Simulation summary

HSE06 hybrid DFT predicts that Mg2ZnCd3SSe5 (P3m1) (remark: doubtful: it includes the strain energy of another functional's geometry) has a ΔH_mix relative to Mg2Zn4SSe5 (P3m1) and Mg2Cd4SSe5 (P3m1) of 18.81 meV per atom.